Calculated properties

compound  symmetry  system  functional  remark  result
4H-SiC  P63mc  F on C's site, in its lowest form at each charge  HSE06  not checked against measurements  (+1/0) charge transition level above the VBM at -1.5% hydrostatic volume change 2.923 eV; (+1/0) charge transition level above the VBM at +1.5% hydrostatic volume change 2.851 eV; (+1/0) charge transition level above the VBM at +2% biaxial strain in the (001) plane 2.845 eV; (+1/0) charge transition level above the VBM at -1% strain under uniaxial stress along [100], most favorable defect orientation 2.809 eV; (+1/0) charge transition level above the VBM at +1% strain under uniaxial stress along [100], most favorable defect orientation 2.862 eV
corundum (Al2O3)  -  Ru_Al defect, ground-state configuration in each charge state  HSE06  the supercell may bias an open shell's anisotropy; not checked against measurements  (0/-1) charge transition level above the VBM at -1.5% hydrostatic volume change 4.402 eV; (0/-1) charge transition level above the VBM at +1.5% hydrostatic volume change 4.326 eV; (0/-1) charge transition level above the VBM at -2% biaxial strain in the (001) plane 4.359 eV; (0/-1) charge transition level above the VBM at +2% biaxial strain in the (001) plane 4.120 eV; (0/-1) charge transition level above the VBM at -1% strain under uniaxial stress along [100], most favorable defect orientation 4.365 eV; (0/-1) charge transition level above the VBM at +1% strain under uniaxial stress along [100], most favorable defect orientation 4.323 eV
monoclinic HfO2  -  Ir_i defect, ground-state configuration in each charge state  HSE06  the supercell may bias an open shell's anisotropy; not checked against measurements  (+2/+1) charge transition level above the VBM at -1.5% hydrostatic volume change 2.334 eV; (+2/+1) charge transition level above the VBM at +1.5% hydrostatic volume change 2.292 eV; (+2/+1) charge transition level above the VBM at -2% biaxial strain in the (001) plane 2.530 eV; (+2/+1) charge transition level above the VBM at +2% biaxial strain in the (001) plane 2.166 eV; defect level E(+2/+1) − E_v, uniaxially stressed along [100] to -1% strain 2.418 eV; defect level E(+2/+1) − E_v, uniaxially stressed along [100] to +1% strain 2.190 eV
Ga1 In1 O4 Zn1  P2/m  Co_Ga defect, cations ordered, energetically most favourable configuration at each charge  HSE06  the supercell may bias an open shell's anisotropy; not checked against measurements  (0/-1) charge transition level above the VBM at -1.5% hydrostatic volume change 2.133 eV; (0/-1) charge transition level above the VBM at +1.5% hydrostatic volume change 2.074 eV; (0/-1) charge transition level above the VBM at -2% biaxial strain in the (001) plane 2.299 eV; (0/-1) charge transition level above the VBM at +2% biaxial strain in the (001) plane 1.923 eV; defect level E(0/-1) − E_v, uniaxially stressed along [100] to -1% strain 2.126 eV; defect level E(0/-1) − E_v, uniaxially stressed along [100] to +1% strain 2.084 eV
β-Si3N4  P63/m  Au on Si's site, in its lowest form at each charge  HSE06  the supercell may bias an open shell's anisotropy; not checked against measurements  (-2/-3) charge transition level above the VBM at -1.5% hydrostatic volume change 3.312 eV; (-2/-3) charge transition level above the VBM at +1.5% hydrostatic volume change 3.366 eV; (-2/-3) charge transition level above the VBM at -2% biaxial strain in the (001) plane 3.305 eV; (-2/-3) charge transition level above the VBM at +2% biaxial strain in the (001) plane 3.328 eV; (-2/-3) charge transition level above the VBM at -1% strain under uniaxial stress along [100], most favorable defect orientation 3.347 eV; (-2/-3) charge transition level above the VBM at +1% strain under uniaxial stress along [100], most favorable defect orientation 3.368 eV
wurtzite GaN  P6_3mc  (N_i + N_i) complex, ground-state configuration in each charge state  HSE06  not checked against measurements  (+2/+1) charge transition level above the VBM at -1.5% hydrostatic volume change 1.752 eV; (+2/+1) charge transition level above the VBM at +1.5% hydrostatic volume change 1.797 eV; (+2/+1) charge transition level above the VBM at -2% biaxial strain in the (001) plane 1.686 eV; (+2/+1) charge transition level above the VBM at +2% biaxial strain in the (001) plane 1.718 eV; (+2/+1) charge transition level above the VBM at -1% strain under uniaxial stress along [100], most favorable defect orientation 1.696 eV; (+2/+1) charge transition level above the VBM at +1% strain under uniaxial stress along [100], most favorable defect orientation 1.738 eV
wurtzite AlN  -  (O_N + Ga_Al) complex, ground-state configuration in each charge state  HSE06  not checked against measurements  (+1/-1) charge transition level above the VBM at -1.5% hydrostatic volume change 4.612 eV; (+1/-1) charge transition level above the VBM at +1.5% hydrostatic volume change 4.510 eV; (+1/-1) charge transition level above the VBM at -2% biaxial strain in the (001) plane 4.788 eV; (+1/-1) charge transition level above the VBM at +2% biaxial strain in the (001) plane 4.270 eV; (+1/-1) charge transition level above the VBM at -1% strain under uniaxial stress along [100], most favorable defect orientation 4.596 eV; (+1/-1) charge transition level above the VBM at +1% strain under uniaxial stress along [100], most favorable defect orientation 4.502 eV
ordered Hf0.5Zr0.5O2  Pc  Sb_Hf defect, alloy with ordered site occupancies, energetically preferred defect structure taken separately for each charge  HSE06  not checked against measurements  (+1/-1) charge transition level above the VBM at -1.5% hydrostatic volume change 3.353 eV; (+1/-1) charge transition level above the VBM at +1.5% hydrostatic volume change 3.195 eV; (+1/-1) charge transition level above the VBM at -2% biaxial strain in the (001) plane 3.449 eV; (+1/-1) charge transition level above the VBM at +2% biaxial strain in the (001) plane 3.166 eV; defect level E(+1/-1) − E_v, uniaxially stressed along [100] to -1% strain 3.249 eV; defect level E(+1/-1) − E_v, uniaxially stressed along [100] to +1% strain 3.283 eV
β-Ga2O3  -  (Si_Ga + C_O) complex, ground-state configuration in each charge state  HSE06  the supercell may bias an open shell's anisotropy; its two charges lie on unlike sites or axes; not checked against measurements  (0/-1) charge transition level above the VBM at -1.5% hydrostatic volume change 3.646 eV; (0/-1) charge transition level above the VBM at +1.5% hydrostatic volume change 3.518 eV; (0/-1) charge transition level above the VBM at -2% biaxial strain in the (001) plane 3.604 eV; (0/-1) charge transition level above the VBM at +2% biaxial strain in the (001) plane 3.457 eV; defect level E(0/-1) − E_v, uniaxially stressed along [100] to -1% strain 3.634 eV; defect level E(0/-1) − E_v, uniaxially stressed along [100] to +1% strain 3.527 eV
Si-I  -  (O_i + N_Si) complex, ground-state configuration in each charge state  HSE06  -  (+1/0) charge transition level above the VBM at -1.5% hydrostatic volume change 0.394 eV; (+1/0) charge transition level above the VBM at +1.5% hydrostatic volume change 0.239 eV; charge transition level ε(+1/0) relative to the VBM at -2% biaxial strain in the (001) plane, most favorable defect orientation 0.323 eV; charge transition level ε(+1/0) relative to the VBM at +2% biaxial strain in the (001) plane, most favorable defect orientation 0.008 eV; (+1/0) charge transition level above the VBM at -1% strain under uniaxial stress along [110], most favorable defect orientation 0.212 eV; (+1/0) charge transition level above the VBM at +1% strain under uniaxial stress along [110], most favorable defect orientation 0.169 eV